DFT results

Formula  Space group  Theory  Result
Hf3Ru  Immm  DFT (r2SCAN)  zz component of the Ru electric-field-gradient tensor in its principal axis system -4.14 ×10²¹ V/m²; quadrupole asymmetry parameter for ruthenium 0.52; abs(C$_Q$) for Ru 46.1 MHz; highest NQR transition frequency for Ru 13.2 MHz
orthorhombic Bi$_2$InNbO$_7$  Imma, No. 74  r2SCAN shifted to the HSE06 gap + spin-orbit coupling  n$_a$(589 nm) 2.73; refractive index n$_b$ at 589 nm 2.66; refractive index along the c axis at 589 nm 2.64
monoclinic Y$_3$RuAl$_3$  C2/m, No. 12  DFT (r2SCAN)  bandwidth of hyperbolic dispersion 0.00 eV; mean interband ε″ (800–2500 nm) 39
ReK2RbCs2O6  C2/m  r2SCAN + spin-orbit coupling  valence-band spin splitting 0.00 meV; valence-band spin-splitting constant 0.00 eV Å; conduction-band spin splitting 0.00 meV; spin-splitting strength α in the conduction band 0.00 eV Å
tetragonal BaSrCl$_2$F$_2$  P4mm, No. 99  DFT (r2SCAN)  effective mass of holes in the a–b plane 4.6 m0; hole effective mass along [001] 2.8 m0
tetragonal Ba$_2$MgAg$_4$Ga$_3$  P$\bar{4}$m2, No. 115  DFT (r2SCAN)  mean Bader atomic volume of barium 27.4 Å³; mean Bader atomic volume of magnesium 9.2 Å³; mean Bader atomic volume of silver 27.4 Å³; mean Bader atomic volume of gallium 22.2 Å³
Ba5Ag2F12  C2/m  DFT (r2SCAN)  energy offset between the first and second valence bands 0.03 eV
tetragonal LaMgCu$_2$Al  I$\bar{4}$m2, No. 119  DFT (r2SCAN)  position of the reflectivity dip 420 nm; reflectance at the dip 45 %
hexagonal ZrPtAl  P$\bar{6}$2m, No. 189  DFT (r2SCAN)  (ρλ)_max (worst transport axis) 28.9 ×10⁻¹⁶ Ω m²
TiAu6Al2  Fmmm  DFT (r2SCAN)  (ρλ)_max (worst transport axis) 34.0 ×10⁻¹⁶ Ω m²
triclinic Mn$_3$Cr$_3$W$_2$O$_{16}$  P1, No. 1  r2SCAN+U  elastic tensor component C$_{11}$ 241 GPa; elastic tensor component C$_{12}$ 71.9 GPa; elastic tensor component C$_{13}$ 75.1 GPa; elastic tensor component C$_{22}$ 239 GPa; elastic tensor component C$_{23}$ 77.9 GPa; elastic tensor component C$_{33}$ 211 GPa
TmMoO4F  P21/c  r2SCAN shifted to the HSE06 gap  refractive index n (λ → ∞) 1.97; optical permittivity ε$_{opt}$ 3.87; real refractive index (589 nm) 2.01; long-wavelength Δn 0.071; optical anisotropy Δn (589 nm) 0.078; Abbe number (ν$_d$) 31
tetragonal Li$_2$NiP$_2$  P4/mbm, No. 127  DFT (r2SCAN)  3d orbital population per Ni atom (occupied states) 8.9; nickel 3d band centre (filled states only, Fermi level at zero) -2.82 eV; 3p orbital population per P atom (occupied states) 4.0; phosphorus 3p band centre (filled states only, Fermi level at zero) -4.40 eV
tetragonal Sr$_8$CrRh$_3$O$_{16}$  I$\bar{4}$2m, No. 121  DFT (r2SCAN)  Sr 4d projected DOS at the Fermi level (states/eV per Sr atom) 0.042; Cr 3d projected DOS at the Fermi level (states/eV per Cr atom) 1.39; Rh 4d projected DOS at the Fermi level (states/eV per Rh atom) 1.46; O 2p projected DOS at the Fermi level (states/eV per O atom) 0.24
monoclinic Ta$_3$Al$_2$Si$_4$  C2, No. 5  DFT (r2SCAN)  spectral reflectance R(λ) at 450 nm 45 %; spectral reflectance R(λ) at 550 nm 45 %; spectral reflectance R(λ) at 633 nm 46 %; spectral reflectance R(λ) at 650 nm 46 %
Cu3P2S8  P-3m1  r2SCAN+rVV10  μ_0M_s 0.13 T; electron spin polarisation at ε$_F$ -8 %